Calculated properties

At the DFT-PBEsol level, ZrHfGe2 in Pmc21, No. 26 (periodic 2/2 multilayer) shows a density of electronic states g(E) within roughly 0.4 eV on either side of the Fermi level of 0.295 states/eV per atom.
According to r²SCAN+rVV10, Ni4Nb3Ta in I4mm, No. 107 has a density of electronic states g(E) within roughly 0.4 eV on either side of the Fermi level of 0.611 states/eV per atom.
At the rev-vdW-DF2 level, GaPd in Pm-3m, No. 221 shows a density of electronic states g(E) within roughly 0.4 eV on either side of the Fermi level of 0.350 states/eV per atom, a Voigt–Reuss–Hill shear modulus of 24.67 GPa, a modulus of elasticity (Hill average) of 69.89 GPa, a stiffness matrix element C11 of 156.3 GPa, a stiffness matrix element C12 of 131.1 GPa and a stiffness matrix element C44 of 38.58 GPa.
At the vdW-DF3-opt1 level, Ir2LaAsSi in I4mm, No. 107 shows a density of electronic states g(E) within roughly 0.4 eV on either side of the Fermi level of 0.459 states/eV per atom.
At the DFT (LDA) level, Cu3TiHf in P4mm, No. 99 (periodic 1/1 multilayer) shows a density of electronic states g(E) within roughly 0.4 eV on either side of the Fermi level of 0.536 states/eV per atom, an electron spin polarization in an energy window around EF of 1.01 % and a highest spin magnetic moment among all atomic sites of 0.190 μB.
According to LAK, GaNb2C in R3m, No. 160 has a density of electronic states g(E) within roughly 0.4 eV on either side of the Fermi level of 0.337 states/eV per atom.
At the DFT (r2SCAN) level, CoW in Pmma, No. 51 shows a density of electronic states g(E) within roughly 0.4 eV on either side of the Fermi level of 0.865 states/eV per atom.
According to hybrid DFT (HSE06), TiZnGa in P63/mmc has a density of electronic states g(E) within roughly 0.4 eV on either side of the Fermi level of 0.295 states/eV per atom, a Voigt–Reuss–Hill shear modulus of 84.70 GPa, a modulus of elasticity (Hill average) of 206.1 GPa, a stiffness matrix element C11 of 237.4 GPa, a stiffness matrix element C12 of 81.98 GPa and a stiffness matrix element C13 of 58.09 GPa.
At the WC level, WMoSiGe3 in Amm2, No. 38 (periodic 1/1 multilayer) shows a density of electronic states g(E) within roughly 0.4 eV on either side of the Fermi level of 0.232 states/eV per atom.
At the WC level, In4RhCo in Pmmm, No. 47 (periodic 2/2 multilayer) shows a density of electronic states g(E) within roughly 0.4 eV on either side of the Fermi level of 0.594 states/eV per atom.
At the hybrid DFT (HSE06) level, NiPdSi in P4/nmm shows a density of electronic states g(E) within roughly 0.4 eV on either side of the Fermi level of 0.111 states/eV per atom.
At the AM05 level, AlB2-type WB2 in P6/mmm shows a density of electronic states g(E) within roughly 0.4 eV on either side of the Fermi level of 0.444 states/eV per atom.